Calculated properties

At the PBEsol level, monoclinic manganese niobium silicide MnNbSi2 (001) in No. 4 (d_slab = 14.3 Å) shows a calculated band gap of 0.00 eV.
According to RPBE, rhombohedral COTi2 in No. 166 has a calculated band gap of 0.00 eV.